Simulation summary

Ta₃NbO₁₀ (Cm, No. 8) by vdW-DF (remark: doubtful) -> harmonic mean of the directional hole effective masses 2.187 mₑ
LaTaN₂O (Fmmm, No. 69), ε_[100] = +3%, uniaxial by PBEsol -> harmonic mean of the directional hole effective masses 0.303 mₑ, E_strain 11.46 meV atom⁻¹, tension-positive uniaxial stress 9.344 GPa
C2H6N4Se2 (P21/c), at 1.5 GPa by BEEF-vdW -> harmonic mean of the directional hole effective masses 1.481 mₑ
Rb₂NbSeCl₅ (I4mm, No. 107) by r2SCAN -> harmonic mean of the directional hole effective masses 1.346 mₑ, median energy of optical excitations 6.485 eV
ScGe₂SbTe₅ (P3m1, No. 156), P = 2 GPa by rev-vdW-DF2 (remark: doubtful: the gap is so narrow that the bands may be inverted) -> harmonic mean of the directional hole effective masses 0.073 mₑ
Sn2BiNbO6 (R3) by LDA -> harmonic mean of the directional hole effective masses 0.596 mₑ
C4H10N4Se2 (P-1), at 4 GPa by rVV10 (remark: doubtful) -> harmonic mean of the directional hole effective masses 1.459 mₑ
HP1-SiS₂ (P2₁/c, No. 14), +3.6% [010]/[100] shear strain by TASK -> harmonic mean of the directional hole effective masses 1.932 mₑ